First-principles data

* free-standing TiO2 in the rutile structure (P42/mnm, (110) slab, thickness = 6 cation layers), 2×1 cell, bare, 1 Be_Ti + 1 V_O per 38 Å² cell, dopants in the second cation layer: r²SCAN+rVV10 (remark: this method missed its lab check) segregation energy of Be from the film's middle, negative if favorable 0.259 eV per Be